Calculated properties

Cu3ScO6 (Cmmm)
functional: r²SCAN+U+rVV10
formation energy from the elements: -1.4 eV per atom

HfGa (Cmcm), (111) surface
functional: r2SCAN meta-GGA
electron work function: 4.5 eV